r²SCAN+rVV10 predicts that HBr-treated amorphous HfO2 (bare before treatment, 7.5 HBr/nm² adsorbed) (surface unit cell of 1.20 nm²) (remark: a rebuilt layer, which a real surface needn't reach; from a provisional projection; one patch of a glass that a learned potential made) has an ICOHP(Br-Hf), mean for added Br bonded to 1 Hf of -5.19 eV and an avg. Br-Hf bond order from ICOBI, added Br on 1 Hf of 1.03.